Simulation summary

wolframite-type magnesium tungstate (space group P2/c), (0 0 1) face, 4.9 Å slab by LAK => ionization energy 8.20 eV
Co₂Ga₂Ge (space group P3̄m1), (101̄0) face, 10.2 Å slab by r2SCAN => density of states within about 0.2 eV of the Fermi energy 0.734 states/eV per atom
Ti4Fe (space group I4/m), (100) surface, 14.1 Å film by MS-PBEl (remark: doubtful: it includes the strain energy of another functional's geometry) => surface energy per unit area 2.44 J m-2
C₃N₃Ti₅V (space group Pm), oxygen-for-nitrogen substitution (O_N) (next to 5 Ti and 1 V), on 1 of 6 sublattice sites by r2SCAN => density of states within about 0.4 eV of the Fermi energy 0.361 states/eV per atom